Calculated properties

formula; case; method; remark; (+1/0) charge transition level above the a-Al2O3 VBM [eV]
hydrogen interstitial close to the amorphous Al2O3/amorphous SiO2 interface; host a-Al2O3, depth from interface 1: 2.6 Å, bonded neighbors: 1 O at q = +1, 2 Al at q = -1; HISS; "one site in one model; a metastable level in HSE06; includes a wider rearrangement of the stack; the H stays a proton, with its electrons on the stack's own atoms; the same calculation in HSE06 missed its lab check"; 5.59